Task: estimate the DFT-PBEsol result for a lone Zn ad-atom on Cu(110) (remark: the same calculation in r2SCAN+rVV10 missed its lab check on metal adatoms).
Answer: energy change on adsorbing an isolated atom on the surface (negative if bound) -1.850 eV

Task: estimate the r²SCAN+rVV10 result for a single W adatom on two layers of pseudomorphic Ru on Pt(111) (remark: this method missed its lab check on metal adatoms; the program warned about an electronic state; the added element's arrangement is assumed).
Answer: energy change on adsorbing an isolated atom on the surface (negative if bound) -6.706 eV

Q: What does r²SCAN+rVV10 give for a single Y adatom on Au(100) (remark: this method missed its lab check on metal adatoms; the adatom is metastable, as it's lower once it enters or rearranges the surface)?
A: The energy change on adsorbing an isolated atom on the surface (negative if bound) is -5.587 eV.

Q: What does r²SCAN+rVV10 give for a single Co adatom on Mo(110) with Cu in a quarter of its top layer (remark: this method missed its lab check on metal adatoms; functionals disagree on its spin; the added element's arrangement is assumed)?
A: The energy change on adsorbing an isolated atom on the surface (negative if bound) is -4.204 eV.

Task: estimate the DFT-PBEsol result for a lone Ag ad-atom on Nb(100) (remark: the same calculation in r2SCAN+rVV10 missed its lab check on metal adatoms).
Answer: energy change on adsorbing an isolated atom on the surface (negative if bound) -3.232 eV

Q: What does DFT-PBEsol give for a single W adatom on Al(111) with Ge in a quarter of its top layer (remark: the same calculation in r2SCAN+rVV10 missed its lab check on metal adatoms; the adatom is metastable, as it's lower once it enters or rearranges the surface; functionals disagree on its spin; the added element's arrangement is assumed)?
A: The energy change on adsorbing an isolated atom on the surface (negative if bound) is -5.202 eV.

Q: What does RPBE give for a lone Si ad-atom on Ag(100) (remark: not checked against measurements)?
A: The energy change on adsorbing an isolated atom on the surface (negative if bound) is -3.487 eV.

Q: What does rev-vdW-DF2 give for a single Fe adatom on bare NiAl(110) (remark: the same calculation in r2SCAN+rVV10 missed its lab check on metal adatoms)?
A: The energy change on adsorbing an isolated atom on the surface (negative if bound) is -3.436 eV.

Q: What does DFT-PBEsol give for a single W adatom on Ir(1 ML, pseudomorphic)/Rh(111) (remark: the same calculation in r2SCAN+rVV10 missed its lab check on metal adatoms; the added element's arrangement is assumed)?
A: The energy change on adsorbing an isolated atom on the surface (negative if bound) is -7.434 eV.

Task: estimate the RPBE result for a single W adatom on Ta(110) under 3% of biaxial compression (remark: the same calculation in r2SCAN+rVV10 missed its lab check on metal adatoms).
Answer: energy change on adsorbing an isolated atom on the surface (negative if bound) -6.059 eV

Task: estimate the DFT-PBEsol result for a single Co adatom on Ru(0001) with a quarter monolayer of O (remark: the same calculation in r2SCAN+rVV10 missed its lab check on metal adatoms; functionals disagree on its spin; the added element's arrangement is assumed).
Answer: energy change on adsorbing an isolated atom on the surface (negative if bound) -4.196 eV